DFT results

BaIr3Sn2 (space group P6/mmm) by r²SCAN => wavelength (dip in reflectance) 690 nm, reflectance (dip in reflectance) 57 %
KCuPuBr₅ (space group C2/c, monoclinic) by r2SCAN+U => formation energy -1.56 eV per atom
LiPd3Ga (space group Cmcm) by r²SCAN => interband ε2 (0.5 eV) 43, interband ε2 (0.75 eV) 35, interband ε2 (1 eV) 32, interband ε2 (1.25 eV) 24, interband ε2 (1.5 eV) 18, interband ε2 (2 eV) 12
TlMnTiCl₆ (space group Cc, monoclinic) by r2SCAN+U+rVV10 => mean Bader basin volume (Tl) 32.5 Å³, mean Bader basin volume (Mn) 11.2 Å³, mean Bader basin volume (Ti) 9.6 Å³, mean Bader basin volume (Cl) 31.3 Å³
Na₂CaCdAs₂ (space group Pmc2₁, orthorhombic) by r²SCAN => electron density of states mass 0.10 m_e, effective density of conduction states at 300 K 8.1e+17 per cm³, distance to the next conduction band 0.80 eV, hole mass 0.51 m_e, hole density of states mass 1.5 m_e, effective density of valence states at 300 K 4.4e+19 per cm³
GaBF4 (space group Pnma) by r²SCAN => field gradient Vzz (Ga) -1.19 ×10²¹ V/m², field gradient's asymmetry (Ga) 0.09, quadrupole coupling size (Ga) 4.93 MHz, highest NQR line (Ga) 2.47 MHz, field gradient Vzz (B) -0.21 ×10²¹ V/m², field gradient's asymmetry (B) 0.14
CuGaAl₄ (space group C2/m, monoclinic) by r²SCAN => reflectance (450 nm) 82 %, reflectance (550 nm) 83 %, reflectance (633 nm) 82 %, reflectance (650 nm) 82 %
Nb₈Pd (space group Fmmm, orthorhombic) by r²SCAN => elastic constant (C44) 52.2 GPa, elastic constant (C55) 70.3 GPa, elastic constant (C66) 41.4 GPa
MnGa2TeO8 (space group Cmmm) by r2SCAN+U => bulk modulus 202 GPa
chalcopyrite GaSb₀.₅As₀.₅ by r2SCAN+rVV10 => calculated band gap 0.69 eV [measured: GaSb0.5As0.5 (alloy, F-43m): band gap = 0.81 eV]
La₅Sc₄ (space group I4/mmm, tetragonal) by r²SCAN => elastic constant (C11) 63.4 GPa, elastic constant (C12) 4.6 GPa, elastic constant (C13) 25.3 GPa, elastic constant (C33) 51.1 GPa, elastic constant (C44) 27.0 GPa, elastic constant (C66) 9.8 GPa
Li₂PbTeO₆ (space group R3, rhombohedral) by r²SCAN => mean electron effective mass 0.50 electron masses